Cu1 Ni2 Sr1 (R3m)
functional: r2SCAN
bare intraband plasma frequency ħω_p: 4.59 eV
lowest of the three principal unscreened plasma energies: 2.88 eV
lowest plasmon energy: 7.04 eV
−ε′/ε″ (633 nm): 0.17
solar energy absorption of an opaque layer: 45 %
daylight transmittance of a 10 nm film: 31 %

Ag2 Y1 Zn4 (I4/mmm)
functional: r2SCAN
bare intraband plasma frequency ħω_p: 5.26 eV
lowest of the three principal unscreened plasma energies: 4.95 eV
lowest plasmon energy: 11.64 eV
−ε′/ε″ (633 nm): 0.18
solar energy absorption of an opaque layer: 37 %
daylight transmittance of a 10 nm film: 23 %

Al1 Cr1 Fe2 (P4mm)
functional: r2SCAN
bare intraband plasma frequency ħω_p: 2.06 eV
lowest plasmon energy: 17.69 eV
solar energy absorption of an opaque layer: 40 %
daylight transmittance of a 10 nm film: 19 %
spectral width of the hyperbolic regime: 0.00 eV
average interband ε₂ between 800 and 2500 nm: 53

Zr4ReZn3 (P4/mmm)
functional: r2SCAN
bare intraband plasma frequency ħω_p: 2.85 eV
lowest of the three principal unscreened plasma energies: 1.77 eV
lowest plasmon energy: 15.56 eV
solar energy absorption of an opaque layer: 47 %
daylight transmittance of a 10 nm film: 20 %
spectral width of the hyperbolic regime: 0.00 eV